Simulation summary

Compound & Symmetry & Case & Functional & Remark & Result \\
\hline
spinel CuTi$_2$S$_4$ & - & - & r²SCAN & doubtful & density of states within about 0.4 eV of the Fermi energy 0.458 states/eV per atom \\
LaCuSb$_2$ & No. 129 & - & AM05 & - & density of states within about 0.4 eV of the Fermi energy 0.287 states/eV per atom \\
Nb$_3$Ga$_2$ & No. 127 & - & LDA & - & density of states within about 0.4 eV of the Fermi energy 0.435 states/eV per atom \\
LiIrGa$_2$ & No. 139 & biaxially strained by +1.5% in the (001) plane & rSCAN & - & density of states within about 0.4 eV of the Fermi energy 0.361 states/eV per atom \\
hexagonal CuS & - & As at the S position (AsS) (4-fold site), 16.7% As-doped & PBEsol+D3(BJ) & - & density of states within about 0.4 eV of the Fermi energy 0.335 states/eV per atom \\
MnB$_2$ & No. 191 & neutral O interstitial (O$_\text{i}$), simulation box of 24 atoms & WC & - & density of states within about 0.4 eV of the Fermi energy 0.380 states/eV per atom; spin polarization around the Fermi energy 1.68 %; net spin magnetisation per cell 0.955 μB \\
SnGe$_2$ & No. 156 & - & PBE & - & density of states within about 0.4 eV of the Fermi energy 0.084 states/eV per atom \\
Si$_5$C & No. 119 & As at the C position (AsC), site fraction 1/5 & GFN1-xTB (tight binding) & - & density of states within about 0.4 eV of the Fermi energy 0.132 states/eV per atom \\
SnGe$_4$C & No. 8 & - & PBEsol & - & density of states within about 0.4 eV of the Fermi energy 0.144 states/eV per atom \\
MoVSeTe$_3$ & No. 156 & Br at the Te position (Br$_\text{Te}$) (site 1 of 3), site fraction 1/12 & r2SCAN+D3(BJ) & doubtful: the average over energy may be far from the value at the Fermi level itself, and can even change the other way & density of states within about 0.4 eV of the Fermi energy 0.469 states/eV per atom \\
PtNi$_3$Ge$_2$Si$_2$ & No. 38 & - & PBE & - & density of states within about 0.4 eV of the Fermi energy 0.296 states/eV per atom \\
TaW$_2$MoSe$_8$ & No. 25 & neutral missing W atom (VW) (site 2 of 2), simulation box of 24 atoms & PBE & - & density of states within about 0.4 eV of the Fermi energy 0.581 states/eV per atom \\
shandite-type Ni$_3$Sn$_2$S$_2$ & No. 166 & P at the S position (PS), 25% P-doped & r²SCAN & - & density of states within about 0.4 eV of the Fermi energy 0.501 states/eV per atom \\
W$_2$PtCuAl$_8$ & No. 123 & neutral missing W atom (VW) (next to 8 Al and 2 Pt), simulation box of 24 atoms & PW91 & - & density of states within about 0.4 eV of the Fermi energy 0.357 states/eV per atom \\
ordered Sn$_{0.25}$Ge$_{0.75}$ & No. 160 & +0.5% biaxial strain in the (0001) plane ({111} of the parent cubic lattice) & MS2 & - & density of states within about 0.4 eV of the Fermi energy 0.059 states/eV per atom \\
rhombohedral Sb & - & - & LAK & - & density of states within about 0.4 eV of the Fermi energy 0.145 states/eV per atom \\
CuBr$_2$ & - & nanosheet & PBE+D3(BJ) & - & density of states within about 0.4 eV of the Fermi energy 0.723 states/eV per atom; spin polarization around the Fermi energy -0.44 %; largest atomic spin magnetic moment 0.019 μB \\
HfSTe & - & Bi substituting for Te in a sheet, 8.33% Bi & PBE & - & density of states within about 0.4 eV of the Fermi energy 0.260 states/eV per atom \\
InAl$_2$N$_2$As & No. 119 & Fe at the In position (FeIn), site fraction 1/5 & r²SCAN & - & density of states within about 0.4 eV of the Fermi energy 0.205 states/eV per atom; spin polarization around the Fermi energy -23.04 %; net spin magnetisation per cell 4.048 μB; largest atomic spin magnetic moment 3.388 μB \\
PtPdSi & P31m & - & BLYP & - & density of states within about 0.4 eV of the Fermi energy 0.203 states/eV per atom \\
MoSi$_2$C$_3$ & No. 156 & neutral missing C atom (VC) (site 2 of 6), simulation box of 48 atoms & revPBE & - & density of states within about 0.4 eV of the Fermi energy 0.291 states/eV per atom \\
SnP$_3$ & No. 166 & neutral missing Sn atom (VSn), simulation box of 32 atoms & LAK & doubtful: the average over energy may be far from the value at the Fermi level itself, and can even change the other way & density of states within about 0.4 eV of the Fermi energy 0.176 states/eV per atom \\
Ti$_2$TaCo$_9$ & No. 123 & - & WC & - & density of states within about 0.4 eV of the Fermi energy 1.229 states/eV per atom \\
TaSiC2 & P3m1 & As substituting for C (site 1 of 6), 1 in 24 & r2SCAN+D3(BJ)-ATM & - & density of states within about 0.4 eV of the Fermi energy 0.142 states/eV per atom \\